{"formula": "monoclinic TaVP2O10", "sg": "Cm", "xc": "PBEsol", "mixing energy relative to VPO5 and TaPO5 in the C2/m structure [meV atom⁻¹]": 11.62}